Calculations on an As dangling bond (backed by two Ga) with Se in place of the As near the interface of Al2O3 on As-terminated GaAs(001) (depth 0.7 Å in the GaAs, upper As-terminated (001) face against Al₂O₃, interface 1) with DFT-r2SCAN (remark: one site in one model; not checked against measurements) yield a passivation reaction energy (negative if exothermic) exchanging atoms with trigonal Se and grey As (Fermi level at mid-gap of GaAs) of -1.09 eV.